1. Ba2LaPaAs4 (P2/m): r2SCAN shifted to the HSE06 gap+SOC refractive index at 589 nm (at 8° from c) 3.21, refractive index at 589 nm (along b) 3.29, refractive index at 589 nm (nearly perpendicular to the bc plane) 3.34
2. Gd(NO3)3 (P21/c): r2SCAN+rVV10 shifted to the HSE06 gap refractive index at 589 nm (along b) 1.68, refractive index at 589 nm (at 36° from a) 1.69, refractive index at 589 nm (at 39° from c) 1.81
3. C10H18N2O7 (Pc): r2SCAN+rVV10 shifted to the HSE06 gap refractive index at 589 nm (at 32° from c) 1.59, refractive index at 589 nm (at 16° from a) 1.65, refractive index at 589 nm (along b) 1.65
4. CdIn2Se2S2 (C2): r2SCAN+rVV10 shifted to the HSE06 gap refractive index at 589 nm (along b) 2.68, refractive index at 589 nm (nearly perpendicular to the ab plane) 2.71, refractive index at 589 nm (at 8° from a) 2.82
5. SnGe2TeSe2 (Cmc21): r2SCAN+rVV10 shifted to the HSE06 gap refractive index at 589 nm (along a) 4.87, refractive index at 589 nm (along b) 2.91, refractive index at 589 nm (along c) 3.50
6. CaGa2TeO6 (C2/c): r2SCAN shifted to the HSE06 gap refractive index at 589 nm (along b) 1.91, refractive index at 589 nm (nearly perpendicular to the bc plane) 1.98, refractive index at 589 nm (at 3° from c) 2.04
7. LiZr2N3 (Immm): r2SCAN shifted to the HSE06 gap refractive index at 589 nm (along a) 3.31, refractive index at 589 nm (along b) 3.10, refractive index at 589 nm (along c) 3.02
8. NaAgSn2Cl6 (R3): r2SCAN+rVV10 shifted to the HSE06 gap refractive index at 589 nm (across c) 2.05, refractive index at 589 nm (along c) 2.00
9. C11H11N3O7 (P-1): r2SCAN+rVV10 shifted to the HSE06 gap refractive index at 589 nm (at 49° from a) 1.49, refractive index at 589 nm (at 43° from a) 1.80, refractive index at 589 nm (at 38° from b) 1.87
10. Sr2PO3N (Pnma): r2SCAN shifted to the HSE06 gap refractive index at 589 nm (along a) 1.85, refractive index at 589 nm (along b) 1.82, refractive index at 589 nm (along c) 1.84
11. NaLiUBr6 (P-31c): r2SCAN+U shifted to the HSE06 gap refractive index at 589 nm (across c) 1.87, refractive index at 589 nm (along c) 1.84
12. K2NpO2Cl4 (C2/m): r2SCAN+rVV10 shifted to the HSE06 gap refractive index at 589 nm (at 33° from c) 1.74, refractive index at 589 nm (at 24° from a) 1.76, refractive index at 589 nm (along b) 1.80
13. Pb4GeTe5 (I4): r2SCAN+rVV10 shifted to the HSE06 gap refractive index at 589 nm (across c) 6.78, refractive index at 589 nm (along c) 7.15
14. RbNbWO6 (Imma): r2SCAN shifted to the HSE06 gap refractive index at 589 nm (along a) 2.22, refractive index at 589 nm (along b) 2.28, refractive index at 589 nm (along c) 2.25
15. Ag15Nb2V3S20 (P-42m): r2SCAN+rVV10 shifted to the HSE06 gap refractive index at 589 nm (across c) 2.75, refractive index at 589 nm (along c) 2.73
16. SrHf7O15 (P-1): r2SCAN shifted to the HSE06 gap refractive index at 589 nm (at 34° from b) 2.06, refractive index at 589 nm (at 39° from a) 2.07, refractive index at 589 nm (at 21° from c) 2.09
17. Na3VOS3 (Cmc21): r2SCAN shifted to the HSE06 gap refractive index at 589 nm (along a) 2.45, refractive index at 589 nm (along b) 2.40, refractive index at 589 nm (along c) 2.04
18. Tl2CaP4O12 (I-4): r2SCAN shifted to the HSE06 gap+SOC refractive index at 589 nm (across c) 1.75, refractive index at 589 nm (along c) 1.81
19. BiCmI6 (C2): r2SCAN+rVV10 shifted to the HSE06 gap refractive index at 589 nm (perpendicular to the ab plane) 2.39, refractive index at 589 nm (along a) 2.43, refractive index at 589 nm (along b) 2.43
20. AgBi3O2(PO4)2 (P1): r2SCAN shifted to the HSE06 gap+SOC refractive index at 589 nm (nearly perpendicular to the ab plane) 2.08, refractive index at 589 nm (at 47° from b) 2.13, refractive index at 589 nm (at 38° from a) 2.17
21. Na2Ag2ThTe4 (C2/m): r2SCAN+rVV10 shifted to the HSE06 gap refractive index at 589 nm (at 45° from a) 3.24, refractive index at 589 nm (along b) 3.52, refractive index at 589 nm (at 20° from c) 3.71
22. Ba2HOI (C2/m): r2SCAN+rVV10 shifted to the HSE06 gap refractive index at 589 nm (at 5° from a) 1.94, refractive index at 589 nm (nearly perpendicular to the ab plane) 1.97, refractive index at 589 nm (along b) 1.98
23. Sr4CrMoO8 (C2/m): r2SCAN+U shifted to the HSE06 gap refractive index at 589 nm (along b) 2.19, refractive index at 589 nm (at 44° from a) 2.29, refractive index at 589 nm (at 45° from c) 2.65
24. C6H8Mn3O10P2 (P21/c): r2SCAN+rVV10 shifted to the HSE06 gap refractive index at 589 nm (along c) 1.55, refractive index at 589 nm (perpendicular to the bc plane) 1.60, refractive index at 589 nm (along b) 1.64